{"compound": "MnGaAl", "space_group": "No. 38", "method": "r2SCAN+DMFT at 600 K with a fixed double counting", "relative change in resistivity for a tenfold reduction in the assumed scattering rate [%]": 28, "κ_e(600 K) from paramagnetic DMFT [W m⁻¹ K⁻¹]": 11.3}